rock-salt CaO (space group Fm-3m), Ag substituting for Ca, 1 in 27
functional: BLYP
remark: doubtful: it includes the strain energy of another functional's geometry
energy of substitution: 6.5 eV